Task: estimate the DFT (r2SCAN) result for NaSmTe2 (space group R-3m).
Answer: Frohlich coupling (hole) 1.4 and Frohlich coupling (electron) 1.4

Q: What does DFT (r2SCAN) give for Fe2TiSi (space group Fm-3m)?
A: The band gap's slope at 300 K (by vibrations at a fixed lattice) is -0.17 meV/K, the band gap's zero point shift (by vibrations at a fixed lattice) is -61 meV and the band gap's shift at 300 K (by vibrations at a fixed lattice) is -88 meV.

Q: What does r2SCAN+U and HSE06 give for Zn3FeInO6 (zinc iron indium oxide) (space group R3m) (remark: signs depend on the cell's orientation)?
A: The piezoelectric strain coefficient (d15) is -2.2 pC/N, the piezoelectric strain coefficient (d22) is 1.3 pC/N, the piezoelectric strain coefficient (d31) is -0.9 pC/N and the piezoelectric strain coefficient (d33) is 2.4 pC/N.

Task: estimate the HSE06+SOC result for AgSeSrTe2Y (space group Cmcm).
Answer: undoped conductivity over relaxation time (a, 900 K) 0.0015 ×10¹⁸ per Ω m s, undoped conductivity over relaxation time (b, 900 K) 0.00089 ×10¹⁸ per Ω m s and undoped conductivity over relaxation time (c, 900 K) 0.00041 ×10¹⁸ per Ω m s